First-principles data

With PBEsol, we obtain for Ge2SiC (P3m1, trigonal) an electronic density of states near the Fermi level (within about 0.2 eV) of 0.165 states/eV per atom and an average Fermi velocity of 4.809 10⁵ m/s.

With r2SCAN+D3(BJ), we obtain for a sheet of VSnS4 (C2/m) (1 layer) an electronic density of states near the Fermi level (within about 0.2 eV) of 0.201 states/eV per atom, a spin polarization near EF of 93.38 % and a maximum local spin moment of 1.062 μB.

With rev-vdW-DF2, we obtain for HfTaSe4 (P2/m, monoclinic) an electronic density of states near the Fermi level (within about 0.2 eV) of 0.352 states/eV per atom.

Calculations on TaSSe (R3m, rhombohedral) with PBE+D3(BJ) yield an electronic density of states near the Fermi level (within about 0.2 eV) of 0.742 states/eV per atom and an average Fermi velocity of 2.795 10⁵ m/s.

With PBEsol, we obtain for a (11-20) slab of CdPb (P-6m2, hexagonal) (8.5 Å film) (remark: doubtful) an electronic density of states near the Fermi level (within about 0.2 eV) of 0.491 states/eV per atom.

Calculations on a (0001) slab of hcp Ti (13.9 Å film) with RPBE yield an electronic density of states near the Fermi level (within about 0.2 eV) of 1.523 states/eV per atom.

Calculations on the (110) surface of Se (Pbam) (7.2 Å film) with LDA (remark: doubtful) yield an electronic density of states near the Fermi level (within about 0.2 eV) of 0.450 states/eV per atom.

With RPBE, we obtain for a (010) slab of CoFe (Cmmm, orthorhombic) (16.0 Å film) an electronic density of states near the Fermi level (within about 0.2 eV) of 0.830 states/eV per atom, a spin polarization near EF of -63.58 % and a maximum local spin moment of 2.871 μB.

Calculations on a (100) slab of PdSe2 (Pa-3, cubic) (9.3 Å film) with PBE yield an electronic density of states near the Fermi level (within about 0.2 eV) of 0.417 states/eV per atom.

With PBEsol, we obtain for a (11-20) slab of delafossite PtCoO2 (4.2 Å film) an electronic density of states near the Fermi level (within about 0.2 eV) of 0.853 states/eV per atom.

With LDA, we obtain for a 2D sheet of ZrTe2 (P-3m1, trigonal) (2 layers) an electronic density of states near the Fermi level (within about 0.2 eV) of 0.328 states/eV per atom.

Calculations on a (10-10) slab of Li5Al4 (P-3m1, trigonal) (3.8 Å film) with PBEsol yield an electronic density of states near the Fermi level (within about 0.2 eV) of 0.443 states/eV per atom.